Computed values

the reaction C2H4* → CH2CH* + H* on Mo(111); optB88-vdW//rev-vdW-DF2 (remark: not checked against measurements); energy of reaction with all species adsorbed separately -0.08 eV